Calculated properties

1. Hf4PtCo (P4/mmm): r2SCAN meta-GGA min. optical phonon freq. at Γ (imag. as negative) 58.31 cm-1
2. YSc2GaC (P4/mmm): SevenNet-l3i5 (machine-learned potential) C$_{44}$ 37.25 GPa, VRH Poisson's ratio 0.255, longitudinal wave speed c$_{L}$ in a polycrystal 5.979 km s⁻¹, shear sound speed (polycrystalline) 3.431 km s⁻¹, elastic-constant Debye temperature T$_{D}$ 420.3 K
3. MgScCu$_{3}$Ag (R3m, #160): r2SCAN meta-GGA min. optical phonon freq. at Γ (imag. as negative) 81.09 cm-1
4. HfZr2TiO8 (Pm): GW (G0W0 from PBE) calculated E$_{g}$ 5.7 eV
5. ordered Pd$_{2}$In$_{0.5}$Ga$_{0.5}$Al$_{2}$ (C2/m, #12), under uniaxial strain of -1% in the [001] direction: HISS V/N 17 Å³ per atom
6. KSrSCl (R3m, #160): DFT (PBEsol) calculated minimum vertical band gap 3.206 eV
7. Zn4As2IBr (I-4), +0.8% biaxial strain in the (100) plane: DFT (PBEsol) V/N 26 Å³ per atom
8. LuInN2 (I41/amd): DFT-LDA electron band mass 0.16 mₑ
9. SrIrRhSe$_{6}$ (P312, #149): DFT (PBEsol) incompressibility 75 GPa
10. L12 PtCu$_{3}$, -1.2% (001) biaxial strain: r²SCAN-L V/N 13 Å³ per atom
11. Cu3Sc3SeS5 (P31m): DFT (PBEsol) min. optical phonon freq. at Γ (imag. as negative) 34.91 cm-1
12. SrMgAsO4F (C2/c): HSE06 hybrid DFT calculated E$_{g}$ 6.2 eV